DFT results

Formula  Space group  Functional  Result
Np$_{4}$KO$_{12}$  No. 229  hybrid DFT (HSE06)  theoretical VBM–CBM gap 1.78 eV
CmHO  F-43m  DFT (r2SCAN)  d$_{NN}$(Cm–H) 2.37 angstrom; d$_{NN}$(Cm–O) 2.37 angstrom
C$_{4}$H$_{4}$N$_{2}$OS  No. 14  r2SCAN+rVV10 shifted to the HSE06 gap  n(589 nm) at 42° from the a axis 1.60; RI at 589 nm (along b) 2.08; refractive index (589 nm, 41° from c) 2.37
IrYP  No. 194  DFT (r2SCAN)  σ$_{abs}$/V for a small spherical nanoparticle in water at λ = 400–700 nm 24 μm²/μm³; σ$_{abs}$/V for a small spherical nanoparticle in water at λ = 700–1350 nm 6.2 μm²/μm³
OsIn$_{3}$Na$_{3}$O$_{8}$  No. 166  DFT (r2SCAN)  volume 13.0 Å³ per atom
Au$_{2}$Cu$_{3}$Pd$_{3}$  No. 47  DFT (r2SCAN)  volume 14.4 Å³ per atom
Sn$_{4}$AuCu$_{2}$  No. 166  DFT (r2SCAN)  formation energy from the elements -0.01 eV per atom
Ga$_{4}$ZnLa  No. 191  DFT (r2SCAN)  volume 19.6 Å³ per atom
ScZr3Rh4  Pmmm  DFT (r2SCAN)  PDOS(E$_{F}$) of scandium 3d orbitals per eV per atom of Sc 0.41; PDOS(E$_{F}$) of zirconium 4d orbitals per eV per atom of Zr 0.86; PDOS(E$_{F}$) of rhodium 4d orbitals per eV per atom of Rh 0.61
ZnLi$_{2}$SiSe$_{4}$  No. 7  DFT (r2SCAN)  effective hole mass parallel to b 0.74 m_0; hole mass 13° off the ab-plane normal 1.4 m_0; hole effective mass at 13° from the a axis 2.3 m_0
MnFe2PtN  P4/mmm  DFT (r2SCAN)  ε$_{2}$ at 0.5 eV excluding the intraband (Drude) term 43; ε$_{2}$ at 0.75 eV excluding the intraband (Drude) term 28; ε$_{2}$ at 1 eV excluding the intraband (Drude) term 27; ε$_{2}$ at 1.25 eV excluding the intraband (Drude) term 23; ε$_{2}$ at 1.5 eV excluding the intraband (Drude) term 20; ε$_{2}$ at 2 eV excluding the intraband (Drude) term 16
Ac$_{2}$KCl$_{7}$  No. 166  r2SCAN+rVV10  per-atom electron population of the occupied K(3p) states 6.0; occupied K 3p band center relative to the valence band maximum -10.68 eV; per-atom electron population of the occupied Ac(6d) states 1.5; per-atom electron population of the occupied Ac(5f) states 0.4; occupied Ac 5f band center relative to the valence band maximum -1.20 eV; per-atom electron population of the occupied Cl(3p) states 5.4